Simulation summary

When the Ag(111)/NiSi3P4(102) interface is calculated with r2SCAN+rVV10, the shortest distance across the interface is 2.44 Å and the interface dipole is -0.762 eV. When the TiW(110) [bcc (110)]/AlSb(110) interface is calculated with r2SCAN+rVV10, the shortest distance across the interface is 2.61 Å and the interface dipole is 0.516 eV.